DFT results

Compound, Symmetry, Method, "Normalized volume derivative of the magnetic moment, (V/M)(dM/dV)", Hydrostatic bulk modulus [GPa]
Fe1 P1 Pd1 Pt4, P4/mmm, r²SCAN, 0.20, 229
Co3 Ir1 Zr4, Pmmm, r²SCAN, 1.42, 151
Sc5ZrAl3, P63/mcm, r²SCAN, 1.97, 77.4
LaY2Al2, P4/mbm, r²SCAN, 3.19, 52.9
La4 Sc2 Y5, C2/m, r²SCAN, 2.94, 33.5
MnCo2, P-3m1, r²SCAN, 0.45, 161
Al1 In1 Pd2 Ti2, P-6m2, r²SCAN, 2.99, 134
C1 Co1 Ga1 La2, P4/mmm, r²SCAN, 1.49, 81.1
Fe4 Ga1 Ge1 Ir2, P-4m2, r²SCAN, 0.86, 198
Ge1 Mn1 Ru1, P-62m, r²SCAN, 0.32, 168
Cu1 Mn3 Pd4, Fmmm, r²SCAN, 0.36, 148
Hf1 Ir2 Mn1, Fm-3m, r²SCAN, 0.25, 217